Simulation summary

When the band of the bend of CH bonded to two C and W (mixed with the C-C stretch of CH bonded to two C and W; the highest in wavenumber of 7 such; 3 modes per cell) at the reacting site after the step aniline → NHPh* + H* (aniline dissociates at a bond to H) on uncovered (110) face of tungsten (lateral cell size 1.1 nm²) is calculated with r2SCAN+rVV10 (remark: not checked against measurements; the product may have lower forms), the infrared intensity (per cell, field normal to the surface) is 0.9 km/mol.
When the reaction of F⁻(aq) with the low-k SiOCH model cluster Si(CH₃)₂(OH)-OSi(OH)₃ that breaks the Si–O bond (with 3 extra explicit water molecules and 1 M etchant, via an associative route) is calculated with ωB97M-V/SMD//B3LYP-D4 (remark: this method missed its lab check; the change with temperature is unreliable), the Gibbs energy barrier at 80 °C (largest rise from the reactants or any minimum reached first) is 82.8 kJ/mol and the log10 of the Eyring rate per bond in s⁻¹ (80 °C, 1 mol/L of etchant) is 0.6.
When heavily doped AlP (F-43m) with 1.56% substitution of Al by Be ([Be] = 3.8×10²⁰ cm⁻³) (neutral dopants arranged periodically, fixed undoped r2SCAN cell, without spin-orbit interaction) is calculated with LAK on r2SCAN geometries (remark: not checked against measurements), the computed band gap of the undoped host is 2.399 eV.
We ran r2SCAN-D4//ωB97X-D3(BJ) (ωB97X-V for some structures) on the gas-phase conversion of WCl₆ to W(CH₃CH₂O)Cl₅ via protonolysis by CH₃CH₂OH with release of HCl (remark: the same calculation in ωB97M-V missed its lab check on activation energies; part of the path wasn't followed, so the barrier may be higher) and found that its activation enthalpy at 298 K (from separated reactants, singlet path) is 54.3 kJ/mol.